Computed values

monoclinic HfO2 (P21/c), Al on Hf's site next to Ti on Hf's site, charge -1, atom: Al with 6 O at 1.85 to 2.12 Å, part of the defect by HSE06 ΔSCF on r2SCAN geometries (remark: such values missed their lab check, which had only other elements) -> Al 2p core-level binding energy shift relative to substitutional Al on the Hf site in charge state -1 0.01 eV
amorphous SiO2 surface bearing 4.1 OH per square nanometre, etch step (*O)2Si(OH)2 + HF(g) + H2O(g) → (*O)SiF(OH)2 + *OH + H2O(g) (HF breaking the Si-O back bond, with H2O as the proton's relay), initial first coordination shell of one Si: four O neighbors at 1.60, 1.63, 1.64, 1.64 Å, in-plane cell area 1.45 nm² by r2SCAN+rVV10 (remark: this method missed its lab check on barriers; a better way to the gas may need less; one patch of a glass that a learned potential made; one site of one small amorphous model; the surface is metastable, as it has a lower form) -> overall barrier including desorption (largest rise from any state to a later one) 0.83 eV
MoP (P-6m2), Ni migration by the vacancy mechanism, on Mo's site, paired with a vacancy of Mo by r²SCAN (remark: not checked against measurements) -> solute–vacancy binding energy (positive = attractive) 0.13 eV
gas-phase electron-impact dissociative ionization e + SnF4(NH3) → SnF3(NH3)⁺ + F + 2e by CCSD(T)//ωB97X-D3(BJ) (remark: not checked against measurements) -> 0 K thermochemical limit for the reaction 12.60 eV
H–Si(111) (one Si–H bond per surface Si), band of the rock of CH2 bonded to C and N (mixed with the rock of CH3 bonded to C; 3 modes per cell) at the reacting site after the step Si-H* + Hf(NEtMe)4 → Si-Hf(NEtMe)3* + HNEtMe, supercell cross-section 1.2 nm² by rev-vdW-DF2 (remark: not checked against measurements; the product may have lower forms) -> out-of-plane IR intensity per cell 0.3 km/mol
substrate-free HfO2 film with a thickness of 6 cation layers, cut parallel to the (111) plane of the polar Pca21 crystal, [001] polar axis, 1×2 in-plane cell, 2 × (OH⁻ added to the positive side, H⁺ to the negative side), 2 × Hf→Y substitution and 1 × O vacancy in each 90 Å² cell, dopants at mid-thickness by PBEsol on r2SCAN+rVV10 geometries (remark: not checked against measurements; sensitive to the arrangement of H; its sign can depend on which middle layer the dopants took) -> Δ[E_vac(+P face) − E_vac(−P face)] on doping -0.40 eV
diamond-cubic Ge (Fd-3m), Al on Ge's site next to N on Ge's site, net spin 0 μB at charge 0 and 1 μB at charge -1 by r²SCAN (remark: one charge is never the lowest (negative U); this method missed its lab check) -> (0/1-) level relative to the valence band maximum 0.35 eV, (0/1-) level's depth below the conduction band minimum 0.10 eV
3R-MoS2 (R3m), C_{i} center, chemical potentials referenced to the elemental phases by rev-vdW-DF2 with HSE06 band edges (remark: a lower state may be missing; not checked against measurements) -> defect charge state q (E_F at midgap) -1 e